We ran r2SCAN+rVV10 on P21/m PbTi3O7(001) on R-3m AgScO2(0001) and found that its work of interfacial separation is 1.26 J m⁻², its shortest interfacial contact distance is 2.21 angstrom and its interfacial dipole is 0.840 eV.